Calculations on Li$_\text{i}^{×}$ in indium gallium aluminum arsenide (InGa$_2$AlAs$_4$) in I-42m, No. 121 (32-atom supercell, elemental reference states) with MACE-MPA-0 (machine-learned potential) yield an energy of formation of -0.35 eV.